Computed values

Within PBE, monoclinic TiPt2CoSi4 (titanium platinum cobalt silicide) (No. 6) (-0.75% [010] uniaxial strain) is found to have a longest distance from Co to its first shell of neighbours of 2.445 Å and a mean transverse strain of 0.265 %.

Within PBE, monoclinic intermetallic RuRhCo2 (No. 8) (-1% equibiaxial strain in (010)) is found to have a longest distance from Co to its first shell of neighbours of 2.671 Å and a strain normal to the (010) plane of 0.841 %.

Within PBE, orthorhombic CoNiSi2 (cobalt nickel silicide) (No. 31) is found to have a longest distance from Co to its first shell of neighbours of 2.745 Å.

Within PBE, monoclinic intermetallic RuIrCo2 (No. 12) (-1.6% [010] uniaxial strain) is found to have a longest distance from Co to its first shell of neighbours of 2.673 Å and a mean transverse strain of 0.399 %.

Co2PtAl (Pmmm) (-0.8% biaxial strain in the (100) plane) was studied in PBEsol, where its longest distance from Co to its first shell of neighbours equals 2.670 Å and its strain normal to the (100) plane equals 0.562 %.

Within PBE, Fe2Co3Pt (Cmmm) is found to have a longest distance from Co to its first shell of neighbours of 3.031 Å.

Within PBE, orthorhombic intermetallic Fe4Co3Pt (No. 65) (-2% [010] uniaxial strain) is found to have a longest distance from Co to its first shell of neighbours of 2.499 Å and a mean transverse strain of 0.914 %.

Within PBEsol, CoNi3Ge2Si2 (Pm) (-1.5% uniaxial strain along [010]) is found to have a longest distance from Co to its first shell of neighbours of 2.819 Å and a mean transverse strain of 0.679 %.

Within LDA, orthorhombic CoNi2Si6 (cobalt nickel silicide) (No. 71) (-0.5% equibiaxial strain in (001)) is found to have a longest distance from Co to its first shell of neighbours of 2.285 Å and a strain normal to the (001) plane of 0.374 %.

orthorhombic intermetallic Ta2Mo3Co3 (No. 38) (pressure: 10 GPa) was studied in PBE, where its longest distance from Co to its first shell of neighbours equals 3.082 Å and its change in volume equals -4.079 %.

Co3NiSi8 (Cmmm) (-3% biaxial strain in the (001) plane) was studied in PBEsol, where its longest distance from Co to its first shell of neighbours equals 2.297 Å and its strain normal to the (001) plane equals 2.507 %.

monoclinic intermetallic CoAgCu2 (No. 12) (+2% equibiaxial strain in (001)) was studied in PBE, where its longest distance from Co to its first shell of neighbours equals 2.694 Å and its strain normal to the (001) plane equals -2.593 %.